Simulation summary

orthorhombic Ag2CdGeS2Te2 in Fmm2 by optB88-vdW (remark: doubtful: it includes the strain energy of another functional's geometry) -> formation energy per atom -0.24 eV per atom